DFT results

r2SCAN run on low-density a-InGaZnO4 (ρ = 4.75 g/cm³), O atom (bonded to 2 In and 2 Zn; 3.35 Å from the defect) at interstitial H (charge -1; as a hydroxyl; nearest metals In at 2.5 Å, Zn at 2.5 Å, In at 2.8 Å, Ga at 2.9 Å and In at 3.0 Å) (remark: not checked against measurements; a learned potential made the glass; metals trap two of the electrons, and in HSE06 such forms are almost never as stable as charge +1; without the cell's charged background, about 0.2 eV higher per unit of positive charge; with the core hole its sign may differ) finished: initial-state O 1s core-level binding energy shift relative to the O average in the defect-free film = 0.15 eV, initial-state chemical shift of the O 1s XPS binding energy from the same atom's defect-free value = -0.06 eV